First-principles data

Formula & Symmetry & Theory & Energy gain of the best antiparallel spin arrangement over parallel alignment in the random phase approximation [meV per magnetic atom] \\
\hline
Mn2Fe3WP6O24 & #146 & derived from the RPA on the spins' coupling (on r²SCAN+U's orbitals) & 14 \\
Li2Fe2Si3O10 & P1 & derived from the RPA on the spins' coupling (on r²SCAN+U's orbitals) & 13 \\